DFT results

| compound | space group | case | theory | remark | isotropic ²⁷Al hyperfine coupling a [MHz] | axial ²⁷Al hyperfine coupling b (A∥ = a + 2b) [MHz] |
|---|---|---|---|---|---|---|
| aluminum nitride (AlN) | - | defect pair of the N self-interstitial and the N self-interstitial, charge +1, spin 1/2, about C1 symmetry, nucleus: Al with 4 N at 1.87 to 1.88 Å, 2.76 Å from the atom with the most spin | DD-PBE0 on HSE06 geometries | the isotropic part lacks core polarization | 29.0 | 2.77 |
| theta-aluminum oxide | C2/m, monoclinic | oxygen divacancy, charge -1, spin 1/2, on the O site with 3 Al at a mean 1.83 Å and the O site with 3 Al at a mean 1.79 Å, about C1 symmetry, nucleus: Al with 6 O at 1.84 to 2.04 Å, 5.28 Å from the atom with the most spin | r2SCAN on HSE06 geometries | the isotropic part lacks core polarization | 45.5 | 0.53 |